Crystal  Space group  Case  Functional  Remark  Formation energy [eV/atom]  experiment
AlNbO$_{4}$  Cmc2$_{1}$, orthorhombic  -  DFT-PBEsol  -  -2.68  -
Li6VBr4Cl4  I4/mmm  -  PET-OMat-S (machine-learned potential)  -  -1.67  -
Zn3Si2GeP6  P31m  -  TPSS  doubtful: it includes the strain energy of another functional's geometry  -0.14  -
Co$_{3}$NiCu$_{2}$  C2/m, monoclinic  -  SevenNet-0 (machine-learned potential)  -  0.11  -
YSc$_{3}$AlN$_{5}$  Cm, monoclinic  -  DFT-PBEsol  -  -1.77  -
Hf$_{5}$CPN$_{3}$  Cm, monoclinic  -  DFT-PBE  -  -1.35  -
Pt4SeS7  P3m1  sheet, 1 layer  DFT (LDA)  doubtful: it includes the strain energy of another functional's geometry  -0.45  -
zinc-blende GaAs  F-43m, cubic  -  PBE+D3(BJ)  doubtful: it includes the strain energy of another functional's geometry  -0.31  formation enthalpy -17.7 kcal/mol (298 K)
PtPd$_{3}$Ge$_{2}$Si$_{2}$  Pm, monoclinic  -  SCAN  doubtful: it includes the strain energy of another functional's geometry  -0.59  -
CsPbI2Cl  P4/mmm  -  rSCAN  doubtful: it includes the strain energy of another functional's geometry  -1.43  -
ordered Hf$_{0.2}$Ti$_{0.8}$N  Immm, orthorhombic  -  r2SCAN+rVV10  doubtful: it includes the strain energy of another functional's geometry  -2.03  -
MoSiC$_{2}$  P3m1, trigonal  -  DFT (r2SCAN)  -  0.13  -
rock-salt ScN  -  -  DFT-PBEsol  -  -2.09  formation enthalpy -284.5 kJ/mol (single crystal, 298 K)
TiWN  Cm, monoclinic  -  DFT (LDA)  -  -1.17  -
CdHfO$_{3}$  R3c, rhombohedral  -  DFT (LDA)  -  -3.01  -
HInO$_{2}$  Pmn2$_{1}$, orthorhombic  -  DFT-PBE  doubtful: it includes the strain energy of another functional's geometry  -1.38  -